the sublimation Cu2(C14H25N2O)2(s) → Cu2(C14H25N2O)2(g) (C14H25N2O has SMILES COC(=NC1CCCCC1)[N-]C1CCCCC1), molecular crystal, space group P21/c, 2 formula units per primitive cell by rev-vdW-DF2 (remark: this method missed its lab check on differences between like compounds; probably too high, as the crystal has no thermal expansion or disorder; a very soft mode may overstate the entropy and pressure) => entropy of sublimation at 298 K and 1 bar 336 J/(mol K)
solid C4H11ClSi (SMILES C[Si](C)(C)CCl), molecular crystal, space group Pna21, 4 formula units per primitive cell by rev-vdW-DF2 (remark: this method missed its lab check on differences between like compounds; probably too high, as the crystal has no thermal expansion or disorder) => entropy of sublimation at 298 K and 1 bar 180 J/(mol K)